Calculated properties

[r2SCAN+rVV10] Mg3CdSe4 (Pmn21), (100) surface: surface energy per unit area = 0.56 J m⁻²